First-principles data

PBEsol on rescaled r2SCAN geometries predicts that the B_i-C_i defect pair in Mo [Im-3m] (108-site supercell, B–C distance 2.87 Å, 2 shared host neighbors, B coordinated by 6 Mo and C by 6 Mo) (remark: not checked against measurements; the interaction reaches far, so further shells and periodic images may matter) has a pair binding energy (positive when binding is favorable) of 0.417 eV. RPBE on rescaled r2SCAN geometries gives the Al_Cu–W_Cu defect pair in Cu [Fm-3m] (108-site supercell, pair separation 2.66 Å, lattice-site separation 2.53 Å, 4 common host neighbors) (remark: the same calculation in r2SCAN missed its lab check on indium's pairs in Cu and Ag; may not be converged with the k-mesh) a pair binding energy (positive when binding is favorable) of 0.098 eV. PBEsol on rescaled r2SCAN geometries gives the Si-F complex (substitutional Si and off-center substitutional F on two Ru sites) in Ru [P6_3/mmc] (cell with 96 lattice sites, actual separation 2.91 Å, nominal site separation 2.71 Å, 1 bridging host atom, F 3-fold coordinated to Ru) (remark: the same calculation in r2SCAN missed its lab check on indium's pairs in Cu and Ag; may include binding to the vacancy beside F; the interaction reaches far, so further shells and periodic images may matter) a pair binding energy (positive when binding is favorable) of 0.329 eV.